Compound & Space group & Functional & Result \\
\hline
AgZn4Ga3 & C2/m & r²SCAN & unscreened Drude plasma energy 8.59 eV; smallest principal value of unscreened ħω_p 7.50 eV; lowest plasmon energy 12.65 eV; negative of the ratio of the real to the imaginary part of the permittivity at 633 nm 1.2; solar absorptance at zero transmittance 17 %; luminous transmittance of a 10 nm thick film 12 % \\
B4 Re1 Tb1 & Pbam & r²SCAN & unscreened Drude plasma energy 2.54 eV; smallest principal value of unscreened ħω_p 2.02 eV; lowest plasmon energy 21.31 eV; solar absorptance at zero transmittance 53 %; luminous transmittance of a 10 nm thick film 28 %; spectral extent of optical hyperbolicity 0.00 eV \\
Sc4AsP2Se & P2/m & r²SCAN & unscreened Drude plasma energy 3.87 eV; smallest principal value of unscreened ħω_p 3.75 eV; lowest plasmon energy 17.97 eV; solar absorptance at zero transmittance 61 %; luminous transmittance of a 10 nm thick film 40 %; spectral extent of optical hyperbolicity 0.00 eV \\
Sc12Pd6Bi & Im-3 & r²SCAN & unscreened Drude plasma energy 1.69 eV; lowest plasmon energy 12.55 eV; solar absorptance at zero transmittance 45 %; luminous transmittance of a 10 nm thick film 27 %; average interband dielectric loss factor ε″ over the 800–2500 nm band 40 \\
Ag2 As2 Ca1 & I4/mmm & r²SCAN & unscreened Drude plasma energy 3.82 eV; smallest principal value of unscreened ħω_p 3.46 eV; lowest plasmon energy 13.95 eV; negative of the ratio of the real to the imaginary part of the permittivity at 633 nm 0.10; solar absorptance at zero transmittance 54 %; luminous transmittance of a 10 nm thick film 39 % \\
Te2 Y1 & P4/nmm & r²SCAN+rVV10 & unscreened Drude plasma energy 5.00 eV; smallest principal value of unscreened ħω_p 0.26 eV; lowest plasmon energy 16.41 eV; solar absorptance at zero transmittance 53 %; luminous transmittance of a 10 nm thick film 60 %; spectral extent of optical hyperbolicity 1.20 eV \\
CaMg5In6 & Immm & r²SCAN & unscreened Drude plasma energy 7.10 eV; smallest principal value of unscreened ħω_p 6.84 eV; lowest plasmon energy 11.74 eV; negative of the ratio of the real to the imaginary part of the permittivity at 633 nm 1.1; solar absorptance at zero transmittance 19 %; luminous transmittance of a 10 nm thick film 19 % \\
Ga1 Mg7 & I4/mmm & r²SCAN & unscreened Drude plasma energy 7.04 eV; smallest principal value of unscreened ħω_p 6.39 eV; lowest plasmon energy 11.53 eV; negative of the ratio of the real to the imaginary part of the permittivity at 633 nm 2.5; solar absorptance at zero transmittance 12 %; luminous transmittance of a 10 nm thick film 21 % \\
Ni5 S8 & F$\bar{4}$3m & r²SCAN & unscreened Drude plasma energy 2.16 eV; lowest plasmon energy 22.02 eV; negative of the ratio of the real to the imaginary part of the permittivity at 633 nm 0.17; solar absorptance at zero transmittance 46 %; luminous transmittance of a 10 nm thick film 33 %; average interband dielectric loss factor ε″ over the 800–2500 nm band 32 \\
Al1 Mn1 Ni2 & P4/mmm & r²SCAN & unscreened Drude plasma energy 5.57 eV; smallest principal value of unscreened ħω_p 5.19 eV; lowest plasmon energy 15.92 eV; negative of the ratio of the real to the imaginary part of the permittivity at 633 nm 0.11; solar absorptance at zero transmittance 42 %; luminous transmittance of a 10 nm thick film 32 % \\
Ir5 Mn1 Ru2 & I4/mmm & r²SCAN & unscreened Drude plasma energy 5.73 eV; smallest principal value of unscreened ħω_p 4.26 eV; negative of the ratio of the real to the imaginary part of the permittivity at 633 nm 0.41; solar absorptance at zero transmittance 24 %; luminous transmittance of a 10 nm thick film 9 %; spectral extent of optical hyperbolicity 0.00 eV \\
Nb1 Si4 W1 & C2/m & r²SCAN & unscreened Drude plasma energy 4.25 eV; smallest principal value of unscreened ħω_p 3.22 eV; lowest plasmon energy 21.12 eV; solar absorptance at zero transmittance 53 %; luminous transmittance of a 10 nm thick film 19 %; spectral extent of optical hyperbolicity 0.00 eV \\
1T-ZrTe2 & P-3m1 & r²SCAN+rVV10 & unscreened Drude plasma energy 1.66 eV; smallest principal value of unscreened ħω_p 1.09 eV; lowest plasmon energy 17.05 eV; negative of the ratio of the real to the imaginary part of the permittivity at 633 nm 0.25; solar absorptance at zero transmittance 57 %; luminous transmittance of a 10 nm thick film 57 % \\
Hg2 Na1 & P6/mmm & r²SCAN & unscreened Drude plasma energy 6.48 eV; smallest principal value of unscreened ħω_p 5.89 eV; lowest plasmon energy 2.49 eV; transparency bandwidth above the plasmon resonance 0.32 eV; negative of the ratio of the real to the imaginary part of the permittivity at 633 nm 0.24; solar absorptance at zero transmittance 32 % \\
Cs1 I4 Sn1 & Cmcm & r²SCAN+rVV10 & unscreened Drude plasma energy 1.59 eV; smallest principal value of unscreened ħω_p 0.39 eV; lowest plasmon energy 0.85 eV; interband threshold energy E$_{ib}$ 0.98 eV; transparency bandwidth above the plasmon resonance 0.13 eV; solar absorptance at zero transmittance 80 % \\
V2CoAl & I4/mmm & r²SCAN & unscreened Drude plasma energy 2.58 eV; smallest principal value of unscreened ħω_p 1.94 eV; lowest plasmon energy 19.20 eV; solar absorptance at zero transmittance 41 %; luminous transmittance of a 10 nm thick film 13 %; spectral extent of optical hyperbolicity 0.00 eV \\
Fe2 Ni9 Ti1 & P4/mmm & r²SCAN & unscreened Drude plasma energy 3.63 eV; smallest principal value of unscreened ħω_p 2.84 eV; lowest plasmon energy 11.50 eV; negative of the ratio of the real to the imaginary part of the permittivity at 633 nm 0.28; solar absorptance at zero transmittance 33 %; luminous transmittance of a 10 nm thick film 13 % \\
As3 Pd6 Sr2 & P$\bar{6}$2m & r²SCAN & unscreened Drude plasma energy 2.70 eV; smallest principal value of unscreened ħω_p 2.50 eV; lowest plasmon energy 11.86 eV; solar absorptance at zero transmittance 46 %; luminous transmittance of a 10 nm thick film 27 %; spectral extent of optical hyperbolicity 0.00 eV \\
Co1 Ge4 Pd1 & R$\bar{3}$m & r²SCAN & unscreened Drude plasma energy 4.69 eV; smallest principal value of unscreened ħω_p 3.85 eV; lowest plasmon energy 18.07 eV; negative of the ratio of the real to the imaginary part of the permittivity at 633 nm 0.10; solar absorptance at zero transmittance 41 %; luminous transmittance of a 10 nm thick film 26 % \\
Ca2 Cu4 Mg1 & I4/mcm & r²SCAN & unscreened Drude plasma energy 4.55 eV; smallest principal value of unscreened ħω_p 3.52 eV; lowest plasmon energy 10.38 eV; negative of the ratio of the real to the imaginary part of the permittivity at 633 nm 0.88; solar absorptance at zero transmittance 29 %; luminous transmittance of a 10 nm thick film 41 % \\
YGa4 & Imma & r²SCAN & unscreened Drude plasma energy 4.97 eV; smallest principal value of unscreened ħω_p 4.30 eV; lowest plasmon energy 14.16 eV; negative of the ratio of the real to the imaginary part of the permittivity at 633 nm 0.50; solar absorptance at zero transmittance 27 %; luminous transmittance of a 10 nm thick film 11 % \\
C2 Ni1 U1 & P4/nmm & r²SCAN & unscreened Drude plasma energy 1.87 eV; smallest principal value of unscreened ħω_p 1.34 eV; lowest plasmon energy 17.76 eV; solar absorptance at zero transmittance 47 %; luminous transmittance of a 10 nm thick film 25 %; spectral extent of optical hyperbolicity 0.00 eV \\
BaPdAuGe2 & P4/nmm & r²SCAN & unscreened Drude plasma energy 4.69 eV; smallest principal value of unscreened ħω_p 3.01 eV; lowest plasmon energy 12.00 eV; negative of the ratio of the real to the imaginary part of the permittivity at 633 nm 0.54; solar absorptance at zero transmittance 38 %; luminous transmittance of a 10 nm thick film 36 % \\
Al1 Co1 Ni2 & F$\bar{4}$3m & r²SCAN & unscreened Drude plasma energy 6.54 eV; lowest plasmon energy 16.37 eV; negative of the ratio of the real to the imaginary part of the permittivity at 633 nm 0.69; solar absorptance at zero transmittance 35 %; luminous transmittance of a 10 nm thick film 31 %; average interband dielectric loss factor ε″ over the 800–2500 nm band 14 \\